First-principles data

Task: estimate the r2SCAN result for an In atom (bonded to 5 O at 2.05 to 2.34 Å) in amorphous In₂O₃ (sample 2, generated by quenching, no defect introduced) (remark: such values missed their lab check, which had only other elements; a learned potential made the glass).
Answer: ¹¹⁵In NQCC (C_Q) -279 MHz and ηQ 0.43

Task: estimate the RPBE result for a single Ru adatom at a B step (with a triangular microfacet) of Ru(0001), with Mg in every third edge site (remark: the adatom is metastable, as it's lower once it enters or rearranges the surface; functionals disagree on its spin; the added element's arrangement is assumed).
Answer: adsorption energy difference between the foot of the step and the terrace (step minus terrace, negative if the step is favored) -0.460 eV

Q: What does scalar-relativistic Hartree-Fock give for an isolated pair of neutral Cr and Br atoms (lowest electronic state found, classical scattering by the repulsive part of the potential, by centre-of-mass energy) (remark: not checked against measurements)?
A: The transport cross section at 100 eV is 4.04 Å², the transport cross section at 300 eV is 2.44 Å², the transport cross section at 1000 eV is 1.25 Å² and the transport cross section at 3000 eV is 0.613 Å².

Task: estimate the r2SCAN on HSE06 geometries result for interstitial N in 3C-SiC [F-43m] (3C polytype, charge +2, spin 1/2, about C2v symmetry, nucleus: Si with 4 C at 1.86 to 1.89 Å, 4.38 Å from the atom with the most spin, mean of 4 alike).
Answer: N↑ − N↓ in the atom's Voronoi cell 0.006 electrons

Q: What does r2SCAN give for an O atom (bonded to 2 In and 1 Ga; to 2 In and 2 Ga without the defect; 3.71 Å from the defect) at an O vacancy holding one H (charge -1; as H on metal; the missing O was bonded to 2 In and 1 Ga; nearest metals Ga at 1.5 Å, In at 2.0 Å, In at 2.4 Å, Ga at 3.0 Å and Ga at 3.4 Å) in amorphous In-Ga-O with In:Ga = 1:2 (remark: not checked against measurements; a learned potential made the glass; metals trap two of the electrons, and in HSE06 such forms are almost never as stable as charge +1; without the cell's charged background, about 0.2 eV higher per unit of positive charge; with the core hole its sign may differ)?
A: The O 1s XPS binding energy shift (initial-state approximation) referenced to the mean of all O sites in the defect-free film is -0.85 eV and the initial-state O 1s core-level shift (CLS) from the same atom's binding energy in the pristine structure is -0.34 eV.

Task: estimate the harmonic transition-state theory on optB88-vdW//rev-vdW-DF2 result for the reaction Mo(C6H6)2* → Mo(cyclo[CCHCHCHCHCH])(C6H6)* + H* on Mo(110) precovered with 11.4 O per nm² (simulation cell of 1.75 nm² in the surface plane) (remark: the same calculation in rev-vdW-DF2 missed its lab check on clean surfaces' barriers; the layer rearranges into a higher form than its reference, and a lower one may exist; the layer has a lower arrangement that the search missed; the barrier may be too high, as the path starts above the reactants' lowest state).
Answer: 300 °C reverse rate constant per site at unit coverages, log10(k/s⁻¹) -7.7

Task: estimate the rev-vdW-DF2 result for solid W(C11H11)(allyl)(CO)2 (C11H11 has SMILES Cc1ccc(C)[c-]2cccc12) (molecular solid, P21/c, 4 f.u. per primitive cell, assumed isostructural with the molybdenum analogue).
Answer: average length of the W–C bonds 2.264 Å, closest intermolecular C···H contact 2.50 Å, closest intermolecular O···H contact 2.29 Å and shortest intermolecular carbon–carbon contact distance 3.35 Å

Task: estimate the RPBE result for the Ru monomer on Co(0001) with a quarter of the first-layer atoms replaced by Sn (remark: the added element's arrangement is assumed).
Answer: adatom–Co bond length (shortest) at the lowest-barrier diffusion transition state 2.23 Å, vertical distance above the clean surface's outermost atom at the saddle of the minimum-barrier hop 1.08 Å, Bader charge at the transition state of the lowest-barrier hop -0.21 e and absolute Hirshfeld spin moment of the adatom at the saddle point of the easiest hop 1.54 μB